Simulation summary

When a single Co adatom on the Cu_0.75Bi_0.25 top layer of Cu(100) is calculated with transition-state theory on r2SCAN+rVV10 (remark: not checked against measurements; the adatom is metastable, as it's lower once it enters or rearranges the surface; the added element's arrangement is assumed; the prefactor is assumed, and may be tenfold off), the per-path rate constant for adatom exchange with a surface atom at 25 °C is 7e+10 s⁻¹ and the per-path rate constant for adatom exchange with a surface atom at 100 °C is 1.5e+11 s⁻¹.

We ran transition-state theory on RPBE with r2SCAN+rVV10's prefactor on a single W adatom on Ta(110) with Ru in a quarter of its top layer (remark: not checked against measurements; the added element's arrangement is assumed; the prefactor is assumed, and may be tenfold off) and found that its per-path rate constant for adatom exchange with a surface atom at 25 °C is 9.6e-06 s⁻¹, its per-path rate constant for adatom exchange with a surface atom at 100 °C is 0.033 s⁻¹, its per-path rate constant for adatom exchange with a surface atom at 250 °C is 350 s⁻¹ and its per-path rate constant for adatom exchange with a surface atom at 400 °C is 60000 s⁻¹.